At the PBE0-D3(BJ)//ωB97X-D3(BJ) level, gaseous ZrI3 (name: zirconium triiodide) (remark: not checked against measurements; probably a little low, as the bonds to iodine come out too short) shows a vertical electron affinity of 1.50 eV. According to B2GP-PLYP-D3(BJ)//ωB97X-D3(BJ), gaseous GaHI2 (name: hydridodiiodogallium) (remark: not checked against measurements; probably a little low, as the bonds to iodine come out too short) has a vertical electron affinity of 0.41 eV and an anion vertical detachment energy of 2.46 eV. According to CCSD(T)//ωB97X-D3(BJ), gaseous SiH2 (name: silylene) (remark: not checked against measurements) has a vertical electron affinity of 1.03 eV and an anion vertical detachment energy of 1.05 eV. At the CCSD(T)//ωB97X-D3(BJ) level, gaseous SnF2I (name: difluoroiodotin) (remark: not checked against measurements; probably a little low, as the bonds to iodine come out too short) shows a vertical electron affinity of 3.37 eV and an anion vertical detachment energy of 4.30 eV. At the ωB97M-V//ωB97X-D3(BJ) level, gaseous IrI (name: iridium monoiodide) (remark: not checked against measurements; includes a large, rough spin-orbit shift; probably a little low, as the bonds to iodine come out too short) shows a vertical electron affinity of 1.70 eV. According to PBE0-D3(BJ)//ωB97X-D3(BJ), gaseous IrO2(OH) (name: hydroxodioxoiridium) (remark: not checked against measurements) has a vertical electron affinity of 1.85 eV, an adiabatic electron affinity of 2.25 eV and an anion vertical detachment energy of 2.54 eV. At the ωB97M-V//ωB97X-D3(BJ) level, gaseous IrOF4 (name: tetrafluorooxoiridium) (remark: not checked against measurements; spin-contaminated) shows a vertical electron affinity of 3.98 eV. According to CCSD(T)//ωB97X-D3(BJ), gaseous Mo(CO)2(CNMe) (name: dicarbonyl(methyl isocyanide)molybdenum) (remark: not checked against measurements) has a vertical electron affinity of 0.81 eV, an adiabatic electron affinity of 1.10 eV and an anion vertical detachment energy of 1.16 eV. According to r²SCAN-D4//ωB97X-D3(BJ), gaseous GeCl2I (name: dichloroiodogermyl radical) (remark: not checked against measurements; probably a little low, as the bonds to iodine come out too short) has a vertical electron affinity of 2.83 eV and an anion vertical detachment energy of 4.08 eV. At the PBE0-D3(BJ)//ωB97X-D3(BJ) level, gaseous Ni(C2H4)(CO) (name: carbonyl(ethylene)nickel) (remark: not checked against measurements) shows a vertical electron affinity of 0.32 eV. At the PBE0-D3(BJ)//ωB97X-D3(BJ) level, gaseous Si(O)HBr (name: bromohydridooxosilicon) (remark: not checked against measurements) shows a vertical electron affinity of 0.36 eV, an adiabatic electron affinity of 1.51 eV and an anion vertical detachment energy of 2.57 eV. According to B2GP-PLYP-D3(BJ)//ωB97X-D3(BJ), gaseous MnCp2 (name: bis(cyclopentadienyl)manganese) (remark: not checked against measurements; a ground state's spin is unsure) has a vertical electron affinity of 0.87 eV. According to CCSD(T)//ωB97X-D3(BJ), gaseous IrHF (name: fluorohydridoiridium) (remark: not checked against measurements; a ground state's spin is unsure; not a one-electron transition, so may not be a spectrum's first strong band) has a vertical electron affinity of 1.67 eV. According to CCSD(T)//ωB97X-D3(BJ), gaseous TeI3 (name: tellurium triiodide) (remark: not checked against measurements; probably a little low, as the bonds to iodine come out too short) has a vertical electron affinity of 2.89 eV and an anion vertical detachment energy of 3.86 eV. At the r²SCAN-D4//ωB97X-D3(BJ) level, gaseous Co(CO)2 (name: dicarbonylcobalt) (remark: not checked against measurements; the double hybrid and the other functionals disagree) shows a vertical electron affinity of 0.83 eV. According to PBE0-D3(BJ)//ωB97X-D3(BJ), gaseous VI4 (name: vanadium tetraiodide) (remark: not checked against measurements; probably a little low, as the bonds to iodine come out too short) has a vertical electron affinity of 3.65 eV and an anion vertical detachment energy of 4.16 eV. At the CCSD(T)//ωB97X-D3(BJ) level, gaseous HfH2F (name: fluorodihydridohafnium) (remark: not checked against measurements; a structure keeps a stray imaginary mode; spin-contaminated) shows a vertical electron affinity of 0.70 eV and an adiabatic electron affinity of 0.75 eV. According to PBE0-D3(BJ)//ωB97X-D3(BJ), gaseous W(PH3) (name: (phosphine)tungsten) (remark: not checked against measurements; a ground state's spin is unsure; the neutral has a lower form) has a vertical electron affinity of 0.44 eV and an adiabatic electron affinity (the anion is rearranged) of 2.17 eV. According to B2GP-PLYP-D3(BJ)//ωB97X-D3(BJ), gaseous GaMeI (name: iodo(methyl)gallium) (remark: not checked against measurements; probably a little low, as the bonds to iodine come out too short) has a vertical electron affinity of 1.42 eV and an anion vertical detachment energy of 2.41 eV. According to CCSD(T)//ωB97X-D3(BJ), gaseous MoCl3Br2 (name: dibromotrichloromolybdenum) (remark: not checked against measurements) has a vertical electron affinity of 3.68 eV, an adiabatic electron affinity of 4.23 eV and an anion vertical detachment energy of 4.28 eV. At the r²SCAN-D4//ωB97X-D3(BJ) level, gaseous ZrCl2I (name: dichloroiodozirconium) (remark: not checked against measurements; probably a little low, as the bonds to iodine come out too short) shows a vertical electron affinity of 1.25 eV. At the ωB97M-V//ωB97X-D3(BJ) level, gaseous S2F10 (name: disulfur decafluoride) (remark: not checked against measurements) shows a vertical electron affinity of 1.31 eV and an anion vertical detachment energy of 4.85 eV. At the CCSD(T)//ωB97X-D3(BJ) level, gaseous AlF2I (name: difluoroiodoaluminium) (remark: not checked against measurements) shows a vertical electron affinity of 0.19 eV, an adiabatic electron affinity of 1.26 eV and an anion vertical detachment energy of 2.39 eV. According to CCSD(T)//ωB97X-D3(BJ), gaseous MnO3Cl (name: chlorotrioxomanganese) (remark: not checked against measurements; a large triples correction; spin-contaminated) has a vertical electron affinity of 2.80 eV and an adiabatic electron affinity of 3.02 eV.